- amorphous SiO2 surface with 4.1 OH groups per nm², band of the C-H stretch of CH2 bonded to C and N (the higher in wavenumber of 2 such; one mode per cell) at the reacting site before the step O-H* + O-Hf(NEtMe)3* → (O)2Hf(NEtMe)2* + HNEtMe (earlier: Hf(NEtMe)4 binds at O-H and loses NEtMe as HNEtMe), 1.5 nm² cell: DFT (PBEsol) (remark: not checked against measurements; one small patch, and a learned potential made the glass) integrated IR absorption intensity per cell, polarised along the surface normal 2.7 km/mol
- fully passivated Si(100)-2×1 with one OH on each dimer atom along one side of the row and one H on each along the other, band of the C-H stretch of CH2 bonded to C and N (the higher in wavenumber of 2 such; one mode per cell) at the reacting site after the step O-H* + Hf(NEtMe)4 → O-Hf(NEtMe)3* + HNEtMe, 1.2 nm² cell: r2SCAN+rVV10 (remark: not checked against measurements; this method's intensities are noisy on Si and Ge, and weak ones by twofold or more; the product may have lower forms) integrated IR absorption intensity per cell, polarised along the surface normal 1.2 km/mol